Within r2SCAN, ScNiCu [#63] is found to have a plasma energy of 4.3 eV, a root mean square Fermi speed of 0.39 ×10⁶ m/s, a states of both spins at Fermi level of 0.69 per eV per atom, an electron phonon coupling lambda of 0.33, a transport electron phonon coupling of 0.34 and a phonon energy below which half of the transport coupling lies of 17 meV.
Within r2SCAN, NbNiAs2 [#62] is found to have a plasma energy (a) of 2.8 eV, a plasma energy (b) of 2.9 eV and a plasma energy (c) of 2.4 eV.
Zr2CN [#166] was studied in r2SCAN, where its plasma energy equals 6.5 eV, its root mean square Fermi speed equals 0.91 ×10⁶ m/s, its coupling weighted logarithmic mean phonon energy equals 38 meV, its coupling weighted root mean square phonon energy equals 47 meV, its lambda times mean square phonon energy equals 1100 meV² and its phonon energy below which half of lambda lies equals 34 meV.
ZrRh [Pnma] was studied in r2SCAN, where its plasma energy equals 3.1 eV, its root mean square Fermi speed equals 0.43 ×10⁶ m/s, its coupling weighted logarithmic mean phonon energy equals 14 meV, its coupling weighted root mean square phonon energy equals 16 meV, its lambda times mean square phonon energy equals 70 meV² and its phonon energy below which half of lambda lies equals 14 meV.
Within r2SCAN, eta2-CuAl [#12] is found to have a plasma energy of 6.8 eV, a root mean square Fermi speed of 1.12 ×10⁶ m/s, a coupling weighted logarithmic mean phonon energy of 23 meV, a coupling weighted root mean square phonon energy of 27 meV, a lambda times mean square phonon energy of 150 meV² and a phonon energy below which half of lambda lies of 23 meV.
Within r2SCAN, Hf2AsP [P63/mmc] is found to have a plasma energy (a) of 3.4 eV and a plasma energy (c) of 2.5 eV.
Within r2SCAN, CaIrSi3 [#107] is found to have a plasma energy of 4.5 eV, a root mean square Fermi speed of 0.60 ×10⁶ m/s, a states of both spins at Fermi level of 0.37 per eV per atom, a transport electron phonon coupling of 0.61, a phonon energy below which half of the transport coupling lies of 20 meV and a phonon energy below which half of the resistivity at 77 K lies of 16 meV.
Within PBEsol + SOC, HfGe2 [#63] is found to have a plasma energy (a) of 3.9 eV, a plasma energy (b) of 2.4 eV and a plasma energy (c) of 3.8 eV.
A15 W3Si [Pm-3n] was studied in PBEsol + SOC, where its plasma energy equals 5.7 eV, its root mean square Fermi speed equals 0.67 ×10⁶ m/s, its states of both spins at Fermi level equals 0.40 per eV per atom, its electron phonon coupling lambda equals 0.46, its transport electron phonon coupling equals 0.46 and its phonon energy below which half of the transport coupling lies equals 16 meV.
Within r2SCAN, Ca3Ag2Al7 [#166] is found to have a plasma energy of 4.8 eV, a root mean square Fermi speed of 0.69 ×10⁶ m/s, a coupling weighted logarithmic mean phonon energy of 21 meV, a coupling weighted root mean square phonon energy of 25 meV, a lambda times mean square phonon energy of 210 meV² and a phonon energy below which half of lambda lies of 24 meV.
Pt3Te2 [#155] was studied in r2SCAN, where its plasma energy (a) equals 3.8 eV and its plasma energy (c) equals 3.8 eV.
La2Rh2Au [#65] was studied in r2SCAN, where its plasma energy equals 3.8 eV, its root mean square Fermi speed equals 0.51 ×10⁶ m/s, its coupling weighted logarithmic mean phonon energy equals 6.7 meV, its coupling weighted root mean square phonon energy equals 8.9 meV, its lambda times mean square phonon energy equals 52 meV² and its phonon energy below which half of lambda lies equals 6.1 meV.